HSE06 with r2SCAN's spin-orbit shift run on WSi2N4/ZrS2 van der Waals heterostructure (remark: unreliable, as it has next to no gap) finished: theoretical band gap of ZrS2 = 1.98 eV, theoretical band gap of WSi2N4 = 2.73 eV
r2SCAN+rVV10 run on P4132 Ta3Al2C(100) on Fm-3m LaSe(100) finished: work of separation W_sep = 1.99 J/m^2, shortest distance across the interface = 2.67 Å, work function difference (Ta3Al2C minus LaSe) = 1.95 eV
r2SCAN+rVV10 run on Al5C3N (0001) on WSe2 (0001) finished: work of separation W_sep = 0.533 J/m^2, shortest distance across the interface = 2.86 Å, interfacial dipole = 0.0849 eV
HSE06 with spin–orbit coupling run on Ga0.0625In0.9375P/AlAs heterostructure grown on AlAs(001) finished: CBO (AlAs relative to Ga0.0625In0.9375P) = 0.324 eV, VBO (Ga0.0625In0.9375P relative to AlAs) = 0.217 eV, theoretical band gap of Ga0.0625In0.9375P = 1.45 eV, theoretical band gap of AlAs = 1.99 eV
r2SCAN+rVV10 run on Ca (111) on PdCoO2 (01-12) finished: work of separation W_sep = 2.66 J/m^2, shortest distance across the interface = 2.12 Å, work function difference (Ca minus PdCoO2) = -1.84 eV
r2SCAN+rVV10 run on PrPt2 (110) on AgAlTe2 (101) (remark: this method failed a lab check: work of separation) finished: work of separation W_sep = 1.73 J/m^2
r2SCAN+rVV10 run on BiI3 (01-12) on BaSrTi2O6 (110) [perovskite (100)] finished: work of separation W_sep = 0.624 J/m^2, shortest distance across the interface = 2.37 Å, interfacial dipole = 1.06 eV
r2SCAN run on Sc2O (Fd-3m), partner: Al(001) finished: work of adhesion Wad on Al(001) (r2SCAN) = 2.11 J/m^2, adhesion-to-cohesion ratio for contact with aluminum (001) at the r²SCAN level = 0.98, specific interfacial energy in contact with aluminum (001) using the r2SCAN functional = 0.07 J/m^2
r2SCAN+rVV10 with HSE06 band edges run on rhombohedral InSe (0001) covered by NaInSe2 (01-12) finished: VBO (NaInSe2 relative to InSe) = -0.771 eV, CBO (NaInSe2 relative to InSe) = -0.113 eV
r2SCAN+rVV10 run on hexagonal MoTe2 (0001) on FeP2 (010) finished: work of separation W_sep = 0.350 J/m^2, shortest distance across the interface = 3.28 Å, interfacial dipole = -0.528 eV
HSE06 with r2SCAN's spin-orbit shift run on MoSeS/Cu2WS4 van der Waals heterostructure finished: theoretical band gap of Cu2WS4 = 2.48 eV, theoretical band gap of MoSeS = 1.94 eV
r2SCAN+rVV10 run on InP (110) on CaTe (100) finished: work of separation W_sep = 0.363 J/m^2, shortest distance across the interface = 2.88 Å, interfacial dipole = 0.811 eV
r2SCAN+rVV10 run on P-3m1 BaMg2Sb2(0001) on Fm-3m GeTe(100), fit 3 finished: work of separation W_sep = 0.722 J/m^2, shortest distance across the interface = 2.86 Å, interfacial dipole = -0.574 eV
r2SCAN+rVV10 with HSE06 band edges run on InGaP2 (100) [zincblende (110)] covered by HgCdTe2 (100) [zincblende (110)], fit 2 finished: VBO (HgCdTe2 relative to InGaP2) = 0.426 eV, CBO (HgCdTe2 relative to InGaP2) = -0.923 eV
r2SCAN run on Zn3Co2Hf3 (Cmcm, No. 63) finished: incompressibility = 131 GPa
r2SCAN+rVV10 with HSE06 band edges run on AlInN2 (010) [wurtzite (10-10)] covered by Sr3V2O8 (0001) finished: VBO (Sr3V2O8 relative to AlInN2) = -2.53 eV, CBO (Sr3V2O8 relative to AlInN2) = 0.186 eV